First-principles data

We ran SCAN on orthorhombic Mg2Sb3AsO12 (space group Cmm2) and found that its calculated band gap is 1.71 eV.